Computed values

1. a-SiO$_2$ with a surface OH coverage of 4.1 per nm², reaction [C2H3O2]* + Mo(cht)(CO)3 → [C2H3O2]Mo(cht)(CO)2* + CO (Mo(cht)(CO)3 = tricarbonyl(cycloheptatriene)molybdenum) at a full inhibitor layer of acetic acid (bound by AcOH + OH* → C2H3O2* + H2O; 3.4 per nm²), less one molecule per cell,, 1.45 nm² cell, gas at 10 Pa: transition-state theory on HSE06-D3(BJ)//r2SCAN+rVV10 (remark: not checked against measurements; an unconfirmed saddle; one patch of a glass that a learned potential made; the slab has a lower form; with estimated vibrations) log10 of net reaction events per site per second at 150 °C, disregarding competing reactions -12.7, log10 of net reaction events per site per second at 250 °C, disregarding competing reactions -10.5, log10 of net reaction events per site per second at 350 °C, disregarding competing reactions -8.9